Calculated properties

Calculations on ordered GaP0.5Sb0.5 (P3m1, no. 156) ((0001)-plane biaxial strain: +1%) with BLYP yield an electronic density of states near the Fermi level (within about 0.2 eV) of 0.073 states/eV per atom, an energy relative to the unstrained structure of 1.885 meV atom⁻¹ and a mean in-plane stress (negative in compression) of 1.075 GPa.
Calculations on NbWMoS6 (Cm) (-3% biaxial strain in the (010) plane) with r2SCAN+D3(BJ) yield an electronic density of states near the Fermi level (within about 0.2 eV) of 0.311 states/eV per atom, an energy relative to the unstrained structure of 16.36 meV atom⁻¹ and a mean in-plane stress (negative in compression) of -4.904 GPa.
With PBEsol, we obtain for SnGe (R3m) (+1.5% biaxial strain in the (0001) plane) an electronic density of states near the Fermi level (within about 0.2 eV) of 0.129 states/eV per atom, an energy relative to the unstrained structure of 3.678 meV atom⁻¹ and a mean in-plane stress (negative in compression) of 1.388 GPa.
Calculations on silver indium diselenide (R-3m, no. 166) (uniaxial strain ε = +0.8% along [1-100]) with LDA yield an electronic density of states near the Fermi level (within about 0.2 eV) of 0.376 states/eV per atom and a Fermi-surface average of v_F of 4.917 10⁵ m/s.
Calculations on NiPd2In (F-43m) (at 2 GPa) with PBE yield an electronic density of states near the Fermi level (within about 0.2 eV) of 0.564 states/eV per atom and a Fermi-surface average of v_F of 4.813 10⁵ m/s.
With rSCAN, we obtain for Nb3Ta3Al2 (Pmm2) (on the lattice of Nb3Mo3Al2) an electronic density of states near the Fermi level (within about 0.2 eV) of 1.289 states/eV per atom.
Calculations on Mg3ZnN (Pm-3m, no. 221) with PBE yield an electronic density of states near the Fermi level (within about 0.2 eV) of 0.341 states/eV per atom, a polycrystalline shear modulus in the Voigt-Reuss-Hill approximation of 48.46 GPa, a Hill-averaged Young's modulus of 118.5 GPa, a C11 of 124.5 GPa, a C12 of 44.56 GPa and a C44 of 55.12 GPa.
Calculations on FeCo6 (R-3m, no. 166) (+1.5% equibiaxial strain in (0001), other strain components zero) with PBEsol yield an electronic density of states near the Fermi level (within about 0.2 eV) of 1.108 states/eV per atom, a degree of spin polarisation around E_F of -66.64 %, a maximum atom-resolved spin moment of 2.433 μ_B, an energy relative to the unstrained structure of 7.479 meV atom⁻¹ and a mean in-plane stress (negative in compression) of 7.482 GPa.
With PBEsol, we obtain for Hf2NbN3 (P-3m1, no. 164) (+4.5% [0001] uniaxial strain, lateral dimensions fixed) an electronic density of states near the Fermi level (within about 0.2 eV) of 0.340 states/eV per atom and a σ (uniaxial, tension positive) of 19.01 GPa.
With LDA, we obtain for Pt3Ge (C2/m, no. 12) (pressure: 12 GPa) (remark: doubtful) an electronic density of states near the Fermi level (within about 0.2 eV) of 0.223 states/eV per atom.
With r2SCAN, we obtain for Al2Cu (P-3m1, no. 164) (+2% equibiaxial strain in (0001), other strain components zero) an electronic density of states near the Fermi level (within about 0.2 eV) of 0.221 states/eV per atom, a Fermi-surface average of v_F of 10.63 10⁵ m/s and a mean in-plane stress (negative in compression) of 4.488 GPa.
Calculations on TiWN2 (R-3m, no. 166) (pressure: 3 GPa) with PBE yield an electronic density of states near the Fermi level (within about 0.2 eV) of 0.508 states/eV per atom and a Fermi-surface average of v_F of 6.175 10⁵ m/s.
With TPSS, we obtain for hexagonal diamond tin (P63/mmc, no. 194) (initialized in the P63/mmc phase) an electronic density of states near the Fermi level (within about 0.2 eV) of 0.047 states/eV per atom.
With PBEsol, we obtain for cubic lutetium dihydride an electronic density of states near the Fermi level (within about 0.2 eV) of 0.192 states/eV per atom and a Fermi-surface average of v_F of 7.195 10⁵ m/s.
With r2SCAN, we obtain for AlSn (P3m1) an electronic density of states near the Fermi level (within about 0.2 eV) of 0.477 states/eV per atom.
With r2SCAN, we obtain for orthorhombic NiGe (Pnma) an electronic density of states near the Fermi level (within about 0.2 eV) of 0.279 states/eV per atom.